[r²SCAN] tetragonal SmSF [P4/nmm]: electron effective mass = 0.40 m_e
[r2SCAN+U] monoclinic BaMn2(PO4)2 [C2]: electron effective mass = 0.61 m_e